Compound	Space group	Case	Functional	Remark	ε(+1/0) − E<sub>VBM</sub> at ΔV/V = -1.5% (hydrostatic) [eV]	ε(+1/0) − E<sub>VBM</sub> at ΔV/V = +1.5% (hydrostatic) [eV]	(+1/0) charge transition level above the VBM at -2% biaxial strain in the (001) plane [eV]	(+1/0) charge transition level above the VBM at +2% biaxial strain in the (001) plane [eV]	Defect level E(+1/0) − E<sub>v</sub>, uniaxially stressed along [100] to -1% strain [eV]	Defect level E(+1/0) − E<sub>v</sub>, uniaxially stressed along [100] to +1% strain [eV]
beta-gallium sesquioxide	C2/m, monoclinic	lithium substitutional on gallium adjacent to the oxygen vacancy, lowest-energy configuration for each charge state	HSE06	the supercell may bias an open shell's anisotropy; not checked against measurements	0.950	1.011	0.871	1.022	0.943	1.018